With DFT (r2SCAN), we obtain for a Zn atom (bonded to 4 O; 3.51 Å from the defect) at interstitial H (charge -1; as H on metal; nearest metals Zn at 1.6 Å, Zn at 1.7 Å, In at 2.8 Å, Zn at 2.8 Å and Zn at 3.3 Å) in amorphous InZnO_x (In/Zn = 1/2) (remark: such values missed their lab check; a learned potential made the glass; usually not the lowest form at this charge) a ⁶⁷Zn NQCC (C_Q) of 17.4 MHz and an EFG asymmetry parameter η of 0.57. Calculations on a Zn atom (bonded to 4 O; 3.01 Å from the defect) at interstitial H (charge -1; as H on metal; nearest metals Zn at 1.6 Å, Zn at 2.2 Å, Zn at 2.7 Å, In at 2.8 Å and Zn at 3.0 Å) in amorphous In-Zn oxide (In:Zn = 2:1) with HSE06 on r²SCAN geometries (remark: such values missed their lab check; a learned potential made the glass; usually not the lowest form at this charge; includes a lasting rearrangement of the glass) yield a ⁶⁷Zn NQCC (C_Q) of 16.5 MHz. Calculations on the etch step (*Ge)GeBr3 → *GeBr + GeBr2(g) (GeBr2 leaving; once the site has reacted with 2 HBr) on Ge(100)-(2×1):H with one H per dimer atom (simulation cell of 1.28 nm²) with r²SCAN+rVV10 (remark: its k-points omit Γ, so the gap may be too wide; may include the relief of strain in an etched pit) yield a calculated post-step slab gap (thin slab, incl. surface states, free of gaseous products) of 1.49 eV. Calculations on the third intermediate in the aqueous cleavage of the Si-O bond of Si(NH2)(OH)2-OSiH3 (a cluster model of silicon oxynitride) by H2F3⁻ (3 further explicit waters, etchant at 1 mol/L, associative path; at this point: adduct) with ωB97M-V/SMD//B3LYP-D4 yield a Wiberg bond index of the Si–O bond to the leaving group of 0.40, an IAO net charge q(Si) of the central atom of 1.89 e and an IAO atomic charge on the departing O atom of -0.89 e.